First-principles data

With rev-vdW-DF2, we obtain for TaH2* → TaH* + H* on the Si-terminated TaSi2(10-12) surface (remark: the surface itself rearranges) a Ta-H bond length in the transition state (breaking bond) of 2.82 Å, an abs(ν_imag) at the TS, rigid slab of 535 cm-1, a q_Bader(ads) at the TS of -0.19 e and a ΔZPE‡ (forward) of -0.07 eV.